Calculated properties

A small electron polaron in ScPSe3S (P-1) was studied in r2SCAN+rVV10 (remark: no self-trapped carrier was found), where its self-trapping energy equals 0.00 eV.
Within r²SCAN, the (010) surface of strontium pyrotantalate (Cmcm) (Sr termination above 2 O) is found to have an occupied surface-state level above the bulk VBM of 0.11 eV and an isotropic part of the surface stress tensor (positive for tension) of 0.1 N/m.
The (101) surface of calcium gluconate (C2) (H (out of HO2) termination above O, H, 2 H, 2 O (out of HO2) and H) was studied in r2SCAN+rVV10, where its occupied surface-state level above the bulk VBM equals 0.72 eV, its depth of empty surface states below the conduction band minimum equals 0.18 eV and its isotropic part of the surface stress tensor (positive for tension) equals 0.2 N/m.
V(Mg) in MgGa2Se2S2 (R-3m) (in the growth that favours it most) was studied in r2SCAN+rVV10 with HSE06 band edges, where its formation energy at the VBM for charge state +1 equals 2.49 eV, its formation energy at the VBM for charge state 0 equals 2.62 eV, its formation energy at the VBM for charge state -1 equals 3.65 eV and its formation energy at the VBM for charge state -2 equals 4.89 eV.
Within r²SCAN, zinc arsenate (P21/c) is found to have an As–O nearest-neighbor distance of 1.68 angstrom and a Zn–O nearest-neighbor distance of 1.95 angstrom.
The (10-10) surface of La3ZnAlS7 (P63) (ending in half a plane of Zn over S) was studied in r²SCAN, where its E_surf equals 0.63 J/m².
Within r²SCAN, a random alloy of Hf0.25Zr0.75B2 (P6/mmm) is found to have a volume of 10.2 Å³ per atom.
The (110) surface of V6SiSb (Pm-3) (V termination above SiSb) was studied in r²SCAN, where its work function equals 3.65 eV.